Computed values

## wurtzite AlN (P63mc), B(Al)–B(Al) complex, charge -1, spin 1/2, about C1 symmetry, nucleus: B with 3 N at 1.58 to 1.59 Å, part of the defect and with the most spin
r²SCAN on HSE06 geometries results
remark: this charge is never the stable one; in a test radical the isotropic part was over 25% off the all-electron value
isotropic ¹¹B hyperfine coupling a: 128 MHz
axial ¹¹B hyperfine coupling b (A∥ = a + 2b): 33.8 MHz

## h-BN (P63/mmc), B(N) center, at the measured lattice, charge +1, spin 1/2, about C1 symmetry, nucleus: B with 2 N at 1.41 to 1.44 Å and 1 B at 1.71 Å, 1.71 Å from the atom with the most spin
r²SCAN on HSE06 geometries results
remark: the state is in doubt; in a test radical the isotropic part was over 25% off the all-electron value
isotropic ¹¹B hyperfine coupling a: 75.4 MHz
axial ¹¹B hyperfine coupling b (A∥ = a + 2b): 12.9 MHz

## C (Fd-3m), B on C's site next to Mg on C's site, charge 0, spin 1/2, about Cs symmetry, nucleus: B with 3 C at 1.52 Å and 1 Mg at 1.88 Å, part of the defect, 3.24 Å from the atom with the most spin
DD-PBE0 on HSE06 geometries results
isotropic ¹¹B hyperfine coupling a: -5.32 MHz
axial ¹¹B hyperfine coupling b (A∥ = a + 2b): 0.55 MHz
quadrupole coupling eQVzz/h of ¹¹B: 4.95 MHz
net spin on the atom (in its Voronoi cell): -0.002 electrons